| formula | symmetry | functional | result |
|---|---|---|---|
| HgCd2Se3 | Cc | r2SCAN+rVV10 and r2SCAN | largest longitudinal component of the piezoelectric stress tensor in any direction 0.31 C/m²; maximum longitudinal piezoelectric strain coefficient 7.4 pC/N; maximum shear piezoelectric coefficient d 12.9 pC/N; unsigned hydrostatic piezo coefficient dh 0.1 pC/N; maximum longitudinal piezoelectric voltage coefficient g33* 57.9 mV m/N; maximum thickness-mode electromechanical coupling coefficient k_t² 0.9 % |
| CsMnP4O12 | P21 | r2SCAN+U and HSE06 | largest longitudinal component of the piezoelectric stress tensor in any direction 0.25 C/m²; maximum longitudinal piezoelectric strain coefficient 5.7 pC/N; maximum shear piezoelectric coefficient d 13.0 pC/N; unsigned hydrostatic piezo coefficient dh 2.6 pC/N; maximum longitudinal piezoelectric voltage coefficient g33* 98.5 mV m/N; maximum thickness-mode electromechanical coupling coefficient k_t² 1.6 % |
| CdAlSbTe | R3m | r2SCAN+rVV10 and r2SCAN | largest longitudinal component of the piezoelectric stress tensor in any direction 0.10 C/m²; maximum longitudinal piezoelectric strain coefficient 1.3 pC/N; maximum shear piezoelectric coefficient d 1.2 pC/N; unsigned hydrostatic piezo coefficient dh 0.7 pC/N; maximum longitudinal piezoelectric voltage coefficient g33* 12.4 mV m/N; maximum thickness-mode electromechanical coupling coefficient k_t² 0.1 % |
| RbAs | P212121 | r2SCAN+rVV10 and r2SCAN | largest longitudinal component of the piezoelectric stress tensor in any direction 0.10 C/m²; maximum longitudinal piezoelectric strain coefficient 3.2 pC/N; maximum shear piezoelectric coefficient d 16.7 pC/N; unsigned hydrostatic piezo coefficient dh 0.0 pC/N; maximum longitudinal piezoelectric voltage coefficient g33* 36.2 mV m/N; maximum thickness-mode electromechanical coupling coefficient k_t² 0.4 % |
| LaMgFeSnO6 | Pc | r2SCAN+U and HSE06 | largest longitudinal component of the piezoelectric stress tensor in any direction 0.79 C/m²; maximum longitudinal piezoelectric strain coefficient 4.2 pC/N; maximum shear piezoelectric coefficient d 7.8 pC/N; unsigned hydrostatic piezo coefficient dh 1.8 pC/N; maximum longitudinal piezoelectric voltage coefficient g33* 18.8 mV m/N; maximum thickness-mode electromechanical coupling coefficient k_t² 0.8 % |
| KCd(CO3)F | P-6c2 | r²SCAN | largest longitudinal component of the piezoelectric stress tensor in any direction 0.15 C/m²; maximum longitudinal piezoelectric strain coefficient 3.9 pC/N; maximum shear piezoelectric coefficient d 7.9 pC/N; unsigned hydrostatic piezo coefficient dh 0.0 pC/N; maximum longitudinal piezoelectric voltage coefficient g33* 50.1 mV m/N; maximum thickness-mode electromechanical coupling coefficient k_t² 0.4 % |
| Er3CuGeS7 | P63 | r²SCAN | largest longitudinal component of the piezoelectric stress tensor in any direction 1.57 C/m²; maximum longitudinal piezoelectric strain coefficient 52.4 pC/N; maximum shear piezoelectric coefficient d 55.4 pC/N; unsigned hydrostatic piezo coefficient dh 17.0 pC/N; maximum longitudinal piezoelectric voltage coefficient g33* 235 mV m/N; maximum thickness-mode electromechanical coupling coefficient k_t² 21.8 % |
| Ba4OBr6 | P63mc | r2SCAN+rVV10 and r2SCAN | largest longitudinal component of the piezoelectric stress tensor in any direction 0.26 C/m²; maximum longitudinal piezoelectric strain coefficient 11.2 pC/N; maximum shear piezoelectric coefficient d 12.1 pC/N; unsigned hydrostatic piezo coefficient dh 3.0 pC/N; maximum longitudinal piezoelectric voltage coefficient g33* 147 mV m/N; maximum thickness-mode electromechanical coupling coefficient k_t² 2.3 % |
| K5La4Si4O16F | I-4 | r²SCAN | largest longitudinal component of the piezoelectric stress tensor in any direction 0.04 C/m²; maximum longitudinal piezoelectric strain coefficient 0.7 pC/N; maximum shear piezoelectric coefficient d 5.0 pC/N; unsigned hydrostatic piezo coefficient dh 0.0 pC/N; maximum longitudinal piezoelectric voltage coefficient g33* 6.8 mV m/N; maximum thickness-mode electromechanical coupling coefficient k_t² 0.0 % |
| K2GeF6 | P63mc | r²SCAN | largest longitudinal component of the piezoelectric stress tensor in any direction 0.12 C/m²; maximum longitudinal piezoelectric strain coefficient 1.9 pC/N; maximum shear piezoelectric coefficient d 2.3 pC/N; unsigned hydrostatic piezo coefficient dh 4.1 pC/N; maximum longitudinal piezoelectric voltage coefficient g33* 34.8 mV m/N; maximum thickness-mode electromechanical coupling coefficient k_t² 0.6 % |
| weberite-type Y3TaO7 | C2221 | r²SCAN | largest longitudinal component of the piezoelectric stress tensor in any direction 0.14 C/m²; maximum longitudinal piezoelectric strain coefficient 0.8 pC/N; maximum shear piezoelectric coefficient d 3.5 pC/N; unsigned hydrostatic piezo coefficient dh 0.0 pC/N; maximum longitudinal piezoelectric voltage coefficient g33* 4.2 mV m/N; maximum thickness-mode electromechanical coupling coefficient k_t² 0.0 % |
| SrCaTi2Ge2O10 | P21 | r²SCAN | largest longitudinal component of the piezoelectric stress tensor in any direction 0.60 C/m²; unsigned hydrostatic piezo coefficient dh 0.6 pC/N; maximum thickness-mode electromechanical coupling coefficient k_t² 0.8 %; maximum effective transverse piezoelectric coefficient e31,f 1.82 C/m² |